Simulation summary

crystal; symmetry; theory; result
Cu3Ga2P4; P-6m2; r2SCAN+rVV10; average volume per atom 16.9 Å³ per atom
AlTa3N6; R-3; r2SCAN+rVV10; "ρ 9.93 g/cm³; energy above the convex hull of competing phases 37 meV atom⁻¹; cohesive energy of the solid 7.10 eV atom⁻¹"
Au2SnMoS6; P-1; r2SCAN+rVV10; enthalpy of formation -0.41 eV atom⁻¹
NaSbN2; I-42d; AFQMC on cohesion (against r2SCAN); cohesive energy correction ΔE_coh from AFQMC 0.07 eV atom⁻¹